Formula; Symmetry; Functional; Remark; ΔEf [eV/atom]
Pb5S2Se3; R3m; DFT-PBEsol; -; -0.3
Al₂CuAgTe₄; I-42m, #121; hybrid DFT (HSE06); -; -0.5
InRu₂Fe; R-3m, #166; optB88-vdW; doubtful: it includes the strain energy of another functional's geometry; 0.2
Al2Ga2GeSb2Te; C2; DFT (LDA); -; -0.2
AsSb3Se4Te2; Pm; r2SCAN+D3(BJ); -; -0.1
Au₄Pd₂Ba; I4/mmm, #139; PET-MAD-S 1.6 (machine-learned potential); -; -0.4
Zn₃Cd₂Se₃Te₂; R3m, #160; DFT (LDA); doubtful: it includes the strain energy of another functional's geometry; -0.5
SnGe3; P-4m2; PET-OMat-S (machine-learned potential); -; 0.0